First-principles data

Calculations on N(CH<sub>3</sub>)<sub>2</sub>-precovered Mo(110) (4.5 N(CH<sub>3</sub>)<sub>2</sub> per nm²) with adsorbed OH (1.12 nm² cell) with rev-vdW-DF2 yield a shortest O–Mo bond length between adsorbate and surface of 2.14 angstrom and a d(O–H) in the adsorbate of 0.98 angstrom.